Simulation summary

crystal  symmetry  system  measured  functional  remark  result
SSeTeZn$_{3}$  No. 44  neutral missing S atom (VS), 30 atoms per supercell  -  HSE06  -  calculated largest energy gap near the Fermi level 2.209 eV; calculated energy of the lowest unoccupied state relative to the highest occupied state 2.209 eV
CaS$_{3}$SrZn  No. 63  -  -  SevenNet-0 (machine-learned potential)  -  E$_{form}$ -1.6 eV/atom
BiLaO$_{2}$Te  No. 107  -  -  r²SCAN+D4  -  volume per atom 21 Å³/atom
(10$\bar{1}$0)-oriented Ag$_{3}$InMg$_{2}$ surface  No. 164  t$_{film}$ = 12.2 Å  -  HSE06  -  DOS within ~0.2 eV of E$_{F}$ 0.249 states/eV per atom
Fe$_{5}$Hf  No. 216  -  -  PBEsol+DMFT  -  largest lasting magnetic moment of any d shell in the paramagnetic regime 2.330 μB; largest instantaneous d-shell magnetic moment 2.653 μB
Al$_{2}$MgPt$_{9}$  No. 123  neutral antisite Mg on the Pt sublattice (MgPt) (site 2 of 4), 48 atoms per supercell  -  HSE12s  -  DOS within ~0.4 eV of E$_{F}$ 0.468 states/eV per atom
(100)-oriented HgNaPS$_{4}$ surface  No. 82  t$_{film}$ = 9.5 Å  -  LDA  doubtful: the cells may differ in a second way, such as a distortion that only some of them made, so their differences needn't come from the stated change  calculated bandgap energy 2.3 eV
C$_{6}$Mo$_{3}$Si$_{2}$Ti  No. 156  substitutional Zr impurity at the Ti site (ZrTi), 1 of 4 replaced  -  r2SCAN  -  cell length a 3.171 angstrom; c 16.67 angstrom; mean dopant-site bond length (CN = 4) 2.141 angstrom; relative change in volume per atom 0.870 %
AlMoV$_{2}$  No. 131  -  -  optB88-vdW  -  DOS within ~0.4 eV of E$_{F}$ 1.213 states/eV per atom
(101)-oriented BaCa surface  No. 129  t$_{film}$ = 8.3 Å  -  PBEsol  -  DOS within ~0.2 eV of E$_{F}$ 1.669 states/eV per atom
Na2AgBi3ZrS8  C2/m  -  -  MACE-MPA-0 (machine-learned potential)  -  Hill shear modulus 18.76 GPa; modulus of elasticity (Hill average) 48.72 GPa; maximum phonon frequency at Γ (simulation cell) 277.6 1/cm; alloy formation enthalpy from the R$\bar{3}$m parent compounds Ag$_{3}$Bi$_{3}$ZrS$_{8}$ and Na$_{3}$Bi$_{3}$ZrS$_{8}$ 2.240 meV atom⁻¹; ν (Hill average) 0.299; longitudinal acoustic velocity (polycrystalline average) 3.604 km s⁻¹
Al$_{5}$Co$_{2}$RhRu$_{2}$  No. 6  -  -  WC  -  DOS within ~0.4 eV of E$_{F}$ 0.521 states/eV per atom
hexagonal lanthanum trichloride  No. 176  -  density = 3.818 g/cm³ (hexagonal), a = 7.483, c = 4.364 Å (hexagonal)  PBEsol  -  volumetric mass density 3.954 g/cc; mean distance to the closest neighbouring atom 2.915 angstrom; cell length a 7.429 angstrom; c 4.310 angstrom; La–neighbour distance averaged over the 9 closest atoms 2.921 angstrom
MgS$_{2}$Zn  No. 115  substitutional In impurity at the Mg site (InMg), 1 of 8 replaced  -  r2SCAN  -  net spin magnetisation per cell 0.926 μB; maximum spin magnetic moment on a single atom 0.235 μB
(010)-oriented IrLa$_{2}$O$_{6}$Zn surface  No. 14  t$_{film}$ = 5.7 Å  -  HSE06  -  maximum spin magnetic moment on a single atom 0.526 μB
Al$_{3}$FeSi$_{2}$  No. 60  -  -  LDA  -  E$_{form}$ -0.3 eV/atom
In3GaN4  I-42m  -  -  PBEsol  -  B$_{0}$ 146 GPa
FePt2Zn  P4/mmm  (110) surface, 9.8 Å film  -  mBEEF  -  DOS within ~0.2 eV of E$_{F}$ 0.546 states/eV per atom; spin polarization near the Fermi level -43.71 %; maximum spin magnetic moment on a single atom 3.376 μB
Mo$_{2}$S$_{2}$SeTe  No. 12  -  -  TASK  -  reciprocal of the direction-averaged inverse hole effective mass 1.101 m₀
N$_{3}$O$_{2}$Zr$_{8}$  No. 12  substitutional Hf impurity at the Zr site (HfZr) (next to 2 N and 2 O), 1 of 16 replaced  -  GAM  -  DOS within ~0.4 eV of E$_{F}$ 0.511 states/eV per atom
KSrSb  P63/mmc  (10-10) surface, 10.0 Å film  -  mTASK  -  VBM depth below vacuum 3.0 eV
HfNbAg  P4/nmm  (100) surface, 6.8 Å film  -  MACE-MPA-0 (machine-learned potential)  -  surface energy σ 1.7 J m⁻²
FePt2  I4/mmm  (001) surface, 11.3 Å film  -  PBEsol  -  magnetic moment per atom 1.3 μB/atom
Zr2Al2Si2C5  R-3m  Ga substituting for Al, 25% Ga  -  r²SCAN+SOC  -  DOS within ~0.4 eV of E$_{F}$ 0.127 states/eV per atom